Simulation summary

## NaBeP [P-6m2]
PBEsol results
atomic volume: 17.2 Å³/atom